[HSE] theta-aluminium oxide in C2/m, no. 12, defect pair of an Al vacancy and N replacing O (V_{Al}–N_{O}), charge 0, spin 1, on the Al site with 4 O at a mean 1.77 Å and the O site with 3 Al at a mean 1.83 Å, about Cs symmetry, nucleus: O with 1 N at 1.27 Å and 2 Al at 1.94 to 1.95 Å, 1.27 Å from the atom with the most spin: a_iso(¹⁷O) = -27.7 MHz, A_dip(¹⁷O) (A∥ = A_iso + 2A_dip) = 16.1 MHz, nuclear quadrupole coupling constant of ¹⁷O = -8.49 MHz, quadrupole asymmetry parameter = 0.33, Voronoi spin population of the atom = 0.341 electrons, s-orbital spin population in the atom's PAW sphere = 0.008 electrons
[PBEsol on HSE06 geometries] HfZrO4 in Pc, Co on Hf's site, polar orthorhombic phase, Hf and Zr in alternate (001) planes, charge 0, spin 5/2, about C1 symmetry, nucleus: O with 1 Co at 1.96 Å and 2 Zr at 2.05 to 2.17 Å, 1.96 Å from the atom with the most spin (remark: a lower, rearranged state exists): a_iso(¹⁷O) = -12.7 MHz, A_dip(¹⁷O) (A∥ = A_iso + 2A_dip) = -3.85 MHz, nuclear quadrupole coupling constant of ¹⁷O = -2.79 MHz, Voronoi spin population of the atom = 0.260 electrons
[r2SCAN on HSE06 geometries] m-zirconium oxide, defect pair of Nb replacing Zr and Cl replacing O (Nb_{Zr}–Cl_{O}), charge +1, spin 1/2, on the O site with 3 Zr at a mean 2.09 Å, about C1 symmetry, nucleus: O with 1 Nb at 2.10 Å and 3 Zr at 2.17 to 2.27 Å, 2.1 Å from the atom with the most spin (remark: in a test radical the isotropic part was over 25% off the all-electron value): a_iso(¹⁷O) = -4.51 MHz, A_dip(¹⁷O) (A∥ = A_iso + 2A_dip) = -3.71 MHz
[r2SCAN on HSE06 geometries] monoclinic hafnium dioxide in P21/c, no. 14, defect pair of Si replacing Hf and Nb replacing Hf (Si_{Hf}–Nb_{Hf}), charge -2, spin 1/2, about C1 symmetry, nucleus: O with 3 Hf at 2.07 to 2.13 Å, 3.94 Å from the atom with the most spin (remark: may be spin-contaminated; in a test radical the isotropic part was over 25% off the all-electron value): a_iso(¹⁷O) = 44.6 MHz, A_dip(¹⁷O) (A∥ = A_iso + 2A_dip) = 4.45 MHz
[r2SCAN on HSE06 geometries] α-quartz GeO2 in P3121, Y on Ge's site, charge 0, spin 1/2, about C1 symmetry, nucleus: O with 1 Ge at 1.81 Å and 1 Y at 2.48 Å, with the most spin (remark: a lower, rearranged state exists; in a test radical the isotropic part was over 25% off the all-electron value): a_iso(¹⁷O) = -95.0 MHz, A_dip(¹⁷O) (A∥ = A_iso + 2A_dip) = -126 MHz
[PBEsol on HSE06 geometries] low quartz (silicon dioxide), defect pair of Zr replacing Si and S replacing O (Zr_{Si}–S_{O}), charge +3, spin 1/2, about C1 symmetry, nucleus: O with 1 Si at 1.66 Å and 1 Zr at 1.88 Å, 2.92 Å from the atom with the most spin: a_iso(¹⁷O) = -6.65 MHz, A_dip(¹⁷O) (A∥ = A_iso + 2A_dip) = -2.72 MHz, nuclear quadrupole coupling constant of ¹⁷O = -2.48 MHz, Voronoi spin population of the atom = 0.024 electrons
[DD-PBE0 on HSE06 geometries] β-Ga2O3 in C2/m, In on Ga's site next to Zn on Ga's site, charge 0, spin 1/2, on the Ga site with 4 O at a mean 1.84 Å and the Ga site with 6 O at a mean 2.00 Å, about Cs symmetry, nucleus: O with 2 Ga at 1.80 to 1.88 Å and 1 Zn at 1.88 Å, 2.98 Å from the atom with the most spin, mean of 2 alike: a_iso(¹⁷O) = -2.61 MHz, A_dip(¹⁷O) (A∥ = A_iso + 2A_dip) = -3.43 MHz, nuclear quadrupole coupling constant of ¹⁷O = 6.20 MHz, Voronoi spin population of the atom = 0.017 electrons
[r2SCAN on HSE06 geometries] wurtzite ZnO in P63mc, Ag on Zn's site next to a vacancy of O, charge 0, spin 1/2, about Cs symmetry, nucleus: O with 4 Zn at 1.95 to 1.99 Å, 3.49 Å from the atom with the most spin, mean of 2 alike (remark: this charge is never the stable one; in a test radical the isotropic part was over 25% off the all-electron value): a_iso(¹⁷O) = -15.2 MHz, A_dip(¹⁷O) (A∥ = A_iso + 2A_dip) = -5.29 MHz
[PBEsol on HSE06 geometries] MgO in Fm-3m, Ni on Mg's site, charge +1, spin 1/2, about D4h symmetry, nucleus: O with 1 Ni at 1.95 Å and 5 Mg at 2.11 to 2.31 Å, 1.95 Å from the atom with the most spin, mean of 4 alike: a_iso(¹⁷O) = -9.46 MHz, A_dip(¹⁷O) (A∥ = A_iso + 2A_dip) = -1.58 MHz, nuclear quadrupole coupling constant of ¹⁷O = -5.67 MHz, Voronoi spin population of the atom = 0.002 electrons
[HSE] cubic yttrium(III) oxide in Ia-3, no. 206, defect pair of Si replacing Y and N replacing O (Si_{Y}–N_{O}), charge -1, spin 1/2, on the Y site with 6 O at a mean 2.28 Å, about C1 symmetry, nucleus: O with 4 Y at 2.22 to 2.38 Å, 2.38 Å from the atom with the most spin (remark: this charge is never the stable one): a_iso(¹⁷O) = -17.6 MHz, A_dip(¹⁷O) (A∥ = A_iso + 2A_dip) = -3.13 MHz, nuclear quadrupole coupling constant of ¹⁷O = -0.96 MHz, quadrupole asymmetry parameter = 0.38, Voronoi spin population of the atom = 0.061 electrons, s-orbital spin population in the atom's PAW sphere = 0.002 electrons
[r2SCAN on HSE06 geometries] rutile TiO2 in P42/mnm, vanadium (V, which isn't a vacancy) on Ti's site, charge 0, spin 1/2, about C2v symmetry, nucleus: O with 1 V at 1.73 Å and 2 Ti at 2.11 to 2.12 Å, 1.73 Å from the atom with the most spin (remark: its structure isn't quite that of the measured centre; in a test radical the isotropic part was over 25% off the all-electron value): a_iso(¹⁷O) = 11.5 MHz, A_dip(¹⁷O) (A∥ = A_iso + 2A_dip) = 2.53 MHz
[PBEsol on HSE06 geometries] antiferrodistortive strontium titanium oxide, Ag replacing Ti (Ag_{Ti}), charge -2, spin 1/2, about Ci symmetry, nucleus: O with 1 Ti at 1.84 Å, 1 Ag at 2.07 Å and 4 Sr at 2.61 to 2.94 Å, 2.07 Å from the atom with the most spin, mean of 2 alike (remark: some of the distortion may be the host's own): a_iso(¹⁷O) = -62.6 MHz, A_dip(¹⁷O) (A∥ = A_iso + 2A_dip) = -19.7 MHz, nuclear quadrupole coupling constant of ¹⁷O = -3.27 MHz, Voronoi spin population of the atom = 0.126 electrons